First-principles data

At the hybrid DFT (HSE06) level, the Al-vacancy pair (Al_Si–V_C) in beta-silicon carbide (3C polytype, charge 0, spin 1/2, about Cs symmetry, nucleus: Si with 3 C at 1.86 to 1.91 Å, 3.22 Å from the atom with the most spin, mean of 2 alike) (remark: the isotropic part lacks core polarization) shows a ²⁹Si isotropic hyperfine coupling constant of -86.5 MHz and an axial component b of the ²⁹Si hyperfine tensor (A∥ = a + 2b) of -10.3 MHz.
At the hybrid DFT (HSE06) level, the C-Hf pair (C_Si–Hf_Si) in β-silicon nitride (charge -3, spin 1/2, about C1 symmetry, nucleus: Si with 4 N at 1.77 to 1.91 Å and 1 C at 1.93 Å, 1.93 Å from the atom with the most spin) (remark: the isotropic part lacks core polarization) shows a ²⁹Si isotropic hyperfine coupling constant of 17.8 MHz and an axial component b of the ²⁹Si hyperfine tensor (A∥ = a + 2b) of 1.34 MHz.
According to PBEsol on HSE06 geometries, the C-Zr pair (C_Si–Zr_Si) in α-quartz silicon dioxide (charge +1, spin 1/2, about C1 symmetry, nucleus: Si with 4 O at 1.61 to 1.62 Å, 3.91 Å from the atom with the most spin) (remark: the isotropic part lacks core polarization) has a ²⁹Si isotropic hyperfine coupling constant of 2.15 MHz and an axial component b of the ²⁹Si hyperfine tensor (A∥ = a + 2b) of -0.25 MHz.
According to r²SCAN on HSE06 geometries, the Ga-Ni pair (Ga_Si–Ni_i) in silicon (Si) (charge 0, spin 1/2, about Cs symmetry, nucleus: Si with 4 Si at 2.34 to 2.36 Å, 4.47 Å from the atom with the most spin, mean of 2 alike) (remark: the isotropic part lacks core polarization) has a ²⁹Si isotropic hyperfine coupling constant of -6.29 MHz and an axial component b of the ²⁹Si hyperfine tensor (A∥ = a + 2b) of -2.54 MHz.